At the DFT-HSE06 level, Nb_Zr in monoclinic ZrSnF6 (space group P2/c) shows an E(+1/0) - E_VBM of 2.29 eV, an E_CBM - E(+1/0) of 2.74 eV, an E(0/−1) - E_VBM of 3.76 eV and an E_CBM - E(0/−1) of 1.27 eV.
At the DFT-HSE06 level, a random alloy of Sb1.792Bi0.208S3 (space group Pnma) shows a computed band gap in the presence of spin-orbit coupling of 1.74 eV, a computed minimum direct band gap of 1.95 eV, a computed bowing constant of the band gap of -0.01 eV and a bowing parameter with spin-orbit coupling of 0.50 eV.
At the DFT-r2SCAN level, a random alloy of Cr2Ga0.25Ge0.75C (space group P63/mmc) shows an E_mix of -0.9 meV per atom, an interaction parameter Ω of -0.019 eV per shared site, a mass density of 6.58 g/cm^3 and a unit-cell volume increase over the Vegard value of -0.4 %.
According to DFT-r2SCAN, orthorhombic PrSn2(0 0 1) surface (space group Cmmm) (3 Sn termination above Pr2Sn and, on the other side, Pr2Sn termination above 3 Sn) has a surface energy γ̄ (mean of top and bottom surfaces) of 1.06 J/m^2 and a tensile surface stress averaged over both faces and all in-plane directions of 0.8 N/m.